Computed values

Q: What does DD-r2SCAN give for Ir on Si's site in β-Si3N4 [P63/m] (net spin 0 μB at charge +1 and 1 μB at charge 0) (remark: such values missed their lab check)?
A: The PL FWHM (0 K, electron capture, initial charge +1) is 0.53 eV and the emission FWHM at 0 K for hole capture in charge state 0 is 0.51 eV.

Q: What does DFT-HSE06 give for a H–C defect pair (H_i–C_O) in m-HfO2 (on O bonded to 4 Hf at 2.20 Å on average, magnetization 1 μB per cell at charge -2 and 0 μB per cell at charge -3) (remark: one charge is never the lowest (negative U); the pair isn't bound at some charges; the host also self-traps holes; such values missed their lab check)?
A: The emission FWHM at 0 K for hole capture in charge state -3 is 0.49 eV.

Q: What does HISS give for a Zn–C defect pair (Zn_Si–C_Si) in Si (total spin moment of 1 μB in the -1 charge state and 0 μB in the -2 charge state) (remark: such values missed their lab check)?
A: The PL FWHM (0 K, electron capture, initial charge -1) is 0.19 eV and the emission FWHM at 0 K for hole capture in charge state -2 is 0.16 eV.

Task: estimate the DD-r2SCAN result for Cu at the Ga position (Cu_Ga) in GaN (total spin moment of 1 μB in the -1 charge state and 0 μB in the -2 charge state) (remark: such values missed their lab check).
Answer: emission FWHM at 0 K for hole capture in charge state -2 0.43 eV

Task: estimate the DD-r2SCAN result for a vacancy–O defect pair (V_Si–O_C) in 4H-SiC (C_h–Si_k site pair, total magnetization 1 μ_B (q = -1) and 0 μ_B (q = -2)) (remark: such values missed their lab check).
Answer: PL FWHM (0 K, electron capture, initial charge -1) 0.43 eV and emission FWHM at 0 K for hole capture in charge state -2 0.39 eV

Task: estimate the DD-r2SCAN result for interstitial Au in alpha-Al2O3 [R-3c] (net spin 0 μB at charge +5 and 1 μB at charge +4) (remark: the same atoms are lower as another defect; one charge is never the lowest (negative U); an unsure charge correction; such values missed their lab check).
Answer: PL FWHM (0 K, electron capture, initial charge +5) 0.86 eV

Task: estimate the HISS result for Ag on Ga's site in beta-Ga2O3 [C2/m] (on the Ga site with 6 O neighbours at a mean 2.00 Å, net spin 2 μB at charge 0 and 1 μB at charge -1) (remark: the host also self-traps holes; such values missed their lab check).
Answer: emission FWHM at 0 K for hole capture in charge state -1 0.52 eV

Task: estimate the DD-r2SCAN result for a vacancy–Y defect pair (V_Al–Y_Al) in AlN (total spin moment of 2 μB in the -1 charge state and 1 μB in the -2 charge state, with a metastable structure in the -1 charge state) (remark: such values missed their lab check).
Answer: PL FWHM (0 K, electron capture, initial charge -1) 0.54 eV